First-principles data

We ran PBEsol on the (10-10) surface of C1 Hf2 O1 (space group R-3m, rhombohedral) (4.7 Å thick film) and found that its average distance from each atom to its closest neighbor is 2.116 Å, its geometric slab thickness excluding atomic radii is 4.410 Å and its minimum atomic pair distance r_min is 1.976 Å.
We ran PBE on the (10-10) surface of Hf2ZrCN2 (space group P-3m1) (11.3 Å film) and found that its work function is 3.8 eV.
We ran LDA on the (110) surface of B2 Fe3 Ni1 (space group Fmm2, orthorhombic) (3.5 Å thick film) and found that its average distance from each atom to its closest neighbor is 1.953 Å, its geometric slab thickness excluding atomic radii is 2.393 Å and its minimum atomic pair distance r_min is 1.819 Å.
When the (11-20) surface of wurtzite CdTe (space group P63mc) (11.6 Å film) is calculated with r2SCAN, the electron affinity (EA) is 3.8 eV. When CdTe (F-43m) is measured, the electron affinity is 4.4 eV (approximate value).
We ran PBE on Cd3SSeTe (space group P3m1) and found that its lattice constant a is 4.421 Å and its lattice parameter c is 21.69 Å.
When the Y_La defect in K1 La1 S4 Si1 (space group P2_1/m, monoclinic) (site fraction 1/4) is calculated with r2SCAN, the calculated largest Eg near the Fermi energy is 3.074 eV and the calculated energy separation between the highest filled and lowest empty states is 3.074 eV.
We ran PBEsol on the Si_In defect (next to 4 N) in Al1 As2 In5 N4 (space group Cm, monoclinic) (site fraction 1/15) and found that its lattice constant a is 6.380 Å, its b is 11.21 Å, its lattice parameter c is 6.358 Å, its average distance from the dopant site to its 4 nearest neighbors is 1.857 Å and its ΔV/V (per-atom volumes) is -2.391 %.
When a neutral Te-on-W antisite (next to 2 Mo and 6 Te) in W2Mo2SeTe7 (space group Pm) (24-atom cell, from the pure elements) is calculated with r2SCAN+rVV10 (remark: doubtful: it includes the strain energy of another functional's geometry), the E_form is 2.7 eV.
When the (001) surface of MnP-type NiSi (space group Pnma) (5.6 Å film) is calculated with r2SCAN, the work function is 4.4 eV. In the lab, NiSi (Pnma) shows a work function of 4.84 eV (approximate value).
When the (10-10) surface of FeSb (space group P63/mmc) (10.3 Å film) is calculated with PBE, the mean density of states in a window of roughly ±0.2 eV centred on EF is 1.207 states/eV per atom, the spin polarisation near the Fermi level is -56.40 % and the largest atomic spin magnetic moment is 1.873 μB.
We ran PBE on the (100) surface of ordered Sc0.8In0.2N (space group I4/m, tetragonal) (14.4 Å thick film) and found that its electron affinity (EA) is 2.8 eV.
We ran PBE+D3(BJ) on a free-standing 2D crystal of ordered GaTe0.5Se0.5 (space group P3m1, trigonal) (N = 2 layers) (remark: doubtful) and found that its IP is 4.8 eV.